mono-Cl-terminated Si(100)-(2×1) (one Cl bonded to each dimer atom), etch step (*Ge)SiCl3 + *Ge-Cl → *Ge-*Ge + SiCl4(g) (SiCl4 leaving, with a neighbour's Cl; once the site has reacted with 2 Cl2; Ge in place of three of the site's Si neighbours), 1.18 nm² cell / r²SCAN+rVV10 (remark: includes the strain of a crowded layer) / zero-point correction to the activation barrier -0.02 eV